DFT results

Pd on Si's site in diamond cubic Si [Fd-3m] (net spin 0 μB at charge +2 and 1 μB at charge +1) was studied in r2SCAN (remark: one charge would lose its carrier to a band; such values missed their lab check), where its reorganisation energy λ for q = +2, starting at the q = +1 equilibrium geometry equals 0.10 eV, its S_HR in charge state +2, from the geometry of charge state +1 equals 6.2, its ħΩ (charge +2, +2/+1 configuration coordinate) equals 15 meV, its reorganisation energy λ for q = +1, starting at the q = +2 equilibrium geometry equals 0.04 eV, its S_HR in charge state +1, from the geometry of charge state +2 equals 2.3 and its ħΩ (charge +1, +2/+1 configuration coordinate) equals 15 meV.